{"formula": "WMoS2Se2", "sg": "Pmc2_1", "case": "nanosheet, 1 layer thick", "xc": "DFT-LDA", "hole effective mass (harmonic mean over directions) [m_e]": 0.507}
{"formula": "MgCdZn2Te4", "sg": "R3m", "xc": "r2SCAN meta-GGA", "hole effective mass (harmonic mean over directions) [m_e]": 0.306}